Q: What does PET-MAD-S 1.6 (machine-learned potential) give for Ag4GaSb2Sn [Pmm2, no. 25] (remark: doubtful: it relaxed to a cell whose proportions differ from the given one's by over 8%)?
A: The cell volume per atom is 21.3 Å3/atom.

Task: estimate the optB86b-vdW result for AlCoHfIr [F-43m, no. 216] (remark: doubtful: it includes the strain energy of another functional's geometry).
Answer: enthalpy of formation -0.80 eV atom⁻¹

Task: estimate the PET-OMat-S (machine-learned potential) result for the (1 1 0) facet of As4Sc5Se [I4/m, no. 87] (12.1-Å-thick slab).
Answer: E_surf 1.08 J/m2

Q: What does HSE03 give for the (0 1 0) facet of I5Na4Rb [C2/m, no. 12] (4.6-Å-thick slab)?
A: The calculated E_gap is 4.27 eV.

Task: estimate the HSE06 hybrid DFT result for the (100) surface of HfTaAu [P4/nmm] (5.1 Å film) (remark: doubtful: it includes the strain energy of another functional's geometry).
Answer: E_surf 2.24 J/m2

Q: What does HSE06 hybrid DFT give for neutral antisite S on the Hf sublattice (S_Hf) in a sheet of Hf2S6Ti (simulation box of 36 atoms)?
A: The calculated maximum gap around the Fermi energy is 1.893 eV and the calculated ε(lowest unoccupied) − ε(highest occupied) is 1.893 eV.

Q: What does r2SCAN meta-GGA give for the (1 1 0) facet of OZn [I4/m, no. 87] (11.6-Å-thick slab)?
A: The electron affinity (EA) is 4.21 eV.
As measured, OZn (wurtzite, P63mc) has an electron affinity of 4.57 eV (298 K).

Task: estimate the MACE-MPA-0 (machine-learned potential) result for TaMoSe4 [C2/m] (remark: doubtful: it includes the strain energy of another functional's geometry).
Answer: enthalpy of formation -0.72 eV atom⁻¹